Calculated properties

At the r²SCAN level, GaAl₁₄Si in No. 38 shows an electrons per atom (filled shells, Ga 4s) of 1.1, a band centre from the Fermi level (filled shells, Ga 4s) of -5.81 eV, an electrons per atom (filled shells, Ga 4p) of 2.1, a band centre from the Fermi level (filled shells, Ga 4p) of -4.63 eV, an electrons per atom (filled shells, Al 3p) of 2.0 and a band centre from the Fermi level (filled shells, Al 3p) of -4.67 eV. According to r²SCAN, CaYIr4Ge4 in P4/mmm has a reflectance (450 nm) of 39 %, a reflectance (550 nm) of 43 %, a reflectance (633 nm) of 48 % and a reflectance (650 nm) of 49 %. At the r²SCAN+rVV10 level, Cs2Pd2ThTe4 in C2/m shows a volume of 34.0 Å³/atom. At the r²SCAN level, ScRuRhAl in F-43m shows a mean Bader basin volume (Sc) of 9.2 Å³, a mean Bader basin volume (Ru) of 21.6 Å³, a mean Bader basin volume (Rh) of 21.2 Å³ and a mean Bader basin volume (Al) of 7.0 Å³. According to r²SCAN+SOC, Mg₂Co₅PtB₂ in No. 127 has a magnetic anisotropy constant of 5.89 MJ/m³, a magnetic anisotropy energy of 0.83 meV per magnetic atom, a magnetic anisotropy field of 34 T, a magnetic hardness parameter of 6.30, a bound on the energy product of 37 kJ/m³ and a spin magnetisation of 0.43 T. At the r²SCAN level, La₄Pt₂Au₅ in No. 10 shows an electrons per atom (filled shells, La 5d) of 2.1, a band centre from the Fermi level (filled shells, La 5d) of -3.02 eV, an electrons per atom (filled shells, La 4f) of 0.2, a band centre from the Fermi level (filled shells, La 4f) of -2.72 eV, an electrons per atom (filled shells, Pt 5d) of 9.0 and a band centre from the Fermi level (filled shells, Pt 5d) of -3.43 eV. According to r²SCAN, Ca₈AuGa₂ in No. 12 has a plasma frequency of 1.69 eV, a rms Fermi velocity of 2.40 ×10⁵ m/s, a resistivity times mean free path of 46.6 ×10⁻¹⁶ Ω m², a lowest plasma frequency of 1.36 eV, a highest plasma frequency of 1.97 eV and a resistivity times mean free path along best axis of 37.5 ×10⁻¹⁶ Ω m². According to r²SCAN, LiNbO3-type ZnTiO₃ has a hydrostatic bulk modulus of 192 GPa. At the r²SCAN+U+rVV10 level, MnCl₄ in No. 13 shows an other spins edge below the valence band top of 0.00 eV and an other spins edge above the conduction band bottom of 1.82 eV. At the r²SCAN level, Sc₃Mg₄Au₄ in No. 71 shows a width of hyperbolic range of 0.00 eV and a mean interband ε2 from 800 to 2500 nm of 45. At the r²SCAN level, ZnSnSi₄O₁₀ in No. 130 shows a nearest neighbours (Si–O) of 1.61 Å, a nearest neighbours (Zn–O) of 2.03 Å and a nearest neighbours (Sn–O) of 2.36 Å. According to r²SCAN, Li₂YPaSe₄ in No. 10 has a volume of 23.4 Å³/atom. At the r²SCAN level, AlBC in No. 187 shows an interband ε2 (0.5 eV) of 0.78, an interband ε2 (0.75 eV) of 3.0, an interband ε2 (1 eV) of 5.2, an interband ε2 (1.25 eV) of 8.2, an interband ε2 (1.5 eV) of 20 and an interband ε2 (2 eV) of 22. At the r²SCAN+rVV10 shifted to the HSE06 gap level, SnSi2Te6 in C2/c shows a calculated onset above band gap of 0.29 eV, an onset of direct absorption at 10 per μm of 1.15 eV, a direct absorption at 589 nm of 28 per μm and an efficiency of an ideal solar cell 0.5 μm thick by direct absorption of 15.6 %. According to r²SCAN+rVV10, C₁₇H₁₆O₂ in No. 2 has a volume of 9.0 Å³/atom. At the r²SCAN+SOC level, Rb₂Li₂ThO₄ in No. 12 shows a valence spin splitting of 0.00 meV, a valence spin splitting coefficient α of 0.00 eV Å, a conduction spin splitting of 0.00 meV and a conduction spin splitting coefficient α of 0.00 eV Å.